{"formula": "amorphous 2:1:1 indium-gallium-zinc oxide", "case": "Zn atom (neighbours O at 1.93, 1.96, 2.02 and 2.19 Å; nearest metal In at 2.96 Å; 2.16 Å from the defect) at an O vacancy (charge +1; the missing O was bonded to 3 In and 1 Zn; nearest metals In at 2.1 Å, Zn at 2.2 Å, In at 2.2 Å, In at 2.6 Å and Ga at 3.3 Å)", "xc": "DFT-r2SCAN", "remark": "not checked against measurements; a learned potential made the glass; it may ionize in a larger cell; the isotropic part lacks core polarization; this form is never the stable one in HSE06", "isotropic part of the ⁶⁷Zn hyperfine interaction [MHz]": 39.7, "⁶⁷Zn hyperfine coupling Axx (smallest-magnitude principal value) [MHz]": 38.1, "intermediate-magnitude principal value of the ⁶⁷Zn hyperfine tensor [MHz]": 38.5, "principal ⁶⁷Zn HFCC (largest in magnitude) [MHz]": 42.6}